Q: What does r²SCAN with HSE06 band edges give for Si on the vanadium site in Ag2AsO6V (space group P-1, no. 2)?
A: The transition level above valence band (0/-1) is 1.32 eV.

Q: What does r²SCAN+rVV10 with HSE06 band edges give for interstitial Hg in MgHg2S3 (space group Imm2) (remark: further charges may be stable)?
A: The transition level above valence band (+1/0) is 1.53 eV.

Task: estimate the r²SCAN with HSE06 band edges result for the O self-interstitial in geikielite (MgO3Ti) (remark: further charges may be stable).
Answer: transition level above valence band (+4/+3) 0.17 eV

Q: What does HSE06 hybrid DFT give for interstitial H in Ge2SeS (space group Pmc21)?
A: The transition level above valence band (+1/-1) is 0.84 eV and the transition level below conduction band (+1/-1) is 0.71 eV.

Q: What does HSE06 hybrid DFT give for F on the S site in Cs2Ni3S4 (space group P63/mmc, no. 194) (4f (1/3, 2/3, z) with z = 0.65)?
A: The transition level above valence band (+1/0) is 0.65 eV and the transition level below conduction band (+1/0) is 1.73 eV.

Q: What does HSE06 hybrid DFT give for a Te vacancy in rock-salt PbTe (remark: further charges may be stable)?
A: The transition level above valence band (+2/0) is 0.87 eV and the transition level below conduction band (+2/0) is 0.28 eV.

Task: estimate the HSE06 hybrid DFT result for O vacancy in M-YTaO4 (space group C2/c) (site 8f at 0.24 0.47 0.21).
Answer: transition level above valence band (-1/-2) 5.60 eV and transition level below conduction band (-1/-2) 0.12 eV

Task: estimate the r²SCAN with HSE06 band edges result for F on the S site in NOS2Y3 (space group C2/m, no. 12) (4i Wyckoff site with reduced coordinates (0.22, 0, 0.15)) (remark: further charges may be stable).
Answer: transition level above valence band (+1/0) 3.16 eV